Computed values

crystal & case & functional & remark & preferred charge state for a Fermi level at the valence band top of amorphous In$_2$O$_3$ [e] & stable defect charge for the Fermi level at the bottom of the conduction band of amorphous In$_2$O$_3$ [e] \\
\hline
V_O with added S near the a-HfO$_2$/a-In$_2$O$_3$ interface & a-HfO$_2$ side of interface 1, d = 1.0 Å & HISS & one site in one model; shallow levels aren't counted & 4 & 0.00 \\